Simulation summary

formula & case & functional & remark & result \\
\hline
Cu2O(100) with bridging OH at an areal density of 5.6/nm², standing in for copper's native oxide & reaction Ru(tmm)(CO)3 → Ru(tmm)(CO)2* + CO (Ru(tmm)(CO)3 = tricarbonyl(trimethylenemethane)ruthenium) at a full inhibitor layer of bis(dimethylamino)dimethylsilane (bound by SiMe2(NMe2)2 + H* → SiC4H12N* + C2H7N; 1.4 per nm²), slab cell with a surface area of 1.43 nm² & optB88-vdW//r²SCAN+rVV10 & not checked against measurements & transition-state energy (relative to the separated reactants) 1.05 eV; activation barrier (from the adsorbed state) 1.81 eV; shift of the transition-state energy by the inhibitor (inhibited less uninhibited surface, each at its best site) 0.38 eV; reaction energy (from the separated reactants to the adsorbed products) 0.90 eV; reaction energy (from the separated reactants to the separated products) 1.14 eV \\
a-SiBCN containing 8 at.% H (Si28B24N54C8H10 cell) & reaction B-C + H2 → B-H + H-C of one molecule with one B-C bond, search over bonds of this kind, lowest result & PBE0-D3(BJ) on r²SCAN+rVV10 geometries & barely checked against measurements; the glass is a bond-switching model; this glass's gap and easiest reactions may be those of defects; probably about 0.2 eV too low, to judge by coupled cluster on molecules & transition-state energy (relative to the free gas and the empty glass) 0.30 eV \\
amorphous SiO2 with 4.1 OH/nm² & reaction O-H* + Ru(acac)3 → O-Ru(acac)2* + Hacac (Ru(acac)3 = tris(acetylacetonato)ruthenium) at a full inhibitor layer of (dimethylamino)trimethylsilane (bound by SiMe3(NMe2) + H* → SiC3H9* + C2H7N; 2.8 per nm²), less one molecule per cell,, slab cell with a surface area of 1.45 nm² & optB88-vdW//r²SCAN+rVV10 & not checked against measurements; one patch of a glass that a learned potential made; the slab has a lower form; the top may be a constrained point on the way into the layer & transition-state energy (relative to the separated reactants) 0.60 eV \\
bare TiN(100) slab & reaction [C6H13S]* + Ru(EtCp)2 → EtCp* + [C6H13S]Ru(EtCp) (Ru(EtCp)2 = bis(ethylcyclopentadienyl)ruthenium) at a full inhibitor layer of hexanethiol (bound by HexSH → C6H13S* + ½ H2; 5.6 per nm²), slab cell with a surface area of 1.78 nm² & r²SCAN+rVV10 & not checked against measurements; a surface atom is drawn up, over an unknown barrier; from a constrained structure, not a true saddle; its electronic state is in doubt & transition-state energy (relative to the separated reactants) 10.20 eV; activation barrier (from the adsorbed state) 10.68 eV \\